Compound	Symmetry	System	Method	M_tot per cell [Bohr magnetons]	Maximum spin magnetic moment on a single atom [Bohr magnetons]
triclinic Fe₃Al₂Si₃	No. 2	Ta on the Al site (Ta_Al) (13-fold site), substituted fraction x = 1/8	AM05	1.931	0.349
rhombohedral In₂PbBr₆	No. 146	Hg on the In site (Hg_In) (site 1 of 2), substituted fraction x = 1/8	PBEsol	1	0.117